Calculated properties

Within r2SCAN and r2SCAN+rVV10, In4AsP3 (Amm2) is found to have a largest component of the Pockels tensor of 3.09 pm/V, a largest product of the cubed refractive index and the Pockels coefficient of 101 pm/V and a maximum n³r/ε with ε along the applied field of 7.70 pm/V. tolovkite (IrSbS) (P213) was studied in r²SCAN, where its largest component of the Pockels tensor equals 0.46 pm/V, its largest product of the cubed refractive index and the Pockels coefficient equals 25.7 pm/V, its maximum n³r/ε with ε along the applied field equals 1.37 pm/V and its index of refraction equals 3.813. Within r2SCAN and r2SCAN+rVV10, SeF (P1) is found to have a largest component of the Pockels tensor of 10.7 pm/V, a largest product of the cubed refractive index and the Pockels coefficient of 138 pm/V and a maximum n³r/ε with ε along the applied field of 19.8 pm/V. NaI3O8 (P-4) was studied in r²SCAN, where its largest component of the Pockels tensor equals 18.6 pm/V, its largest product of the cubed refractive index and the Pockels coefficient equals 129 pm/V and its maximum n³r/ε with ε along the applied field equals 8.46 pm/V.